{"formula": "α-cristobalite SiO2(101) slab with 4.9 Si-bound CH3 per nm² of surface", "case": "surface Si atom (bonded to 3 O and C; 2.2 Å below the surface's top heavy atom; one of 4 alike)", "xc": "r2SCAN+rVV10", "smallest bonded Si–O distance [Å]": 1.62, "maximum bond distance r_max(Si–O) [Å]": 1.63, "Si–C bond length [Å]": 1.85}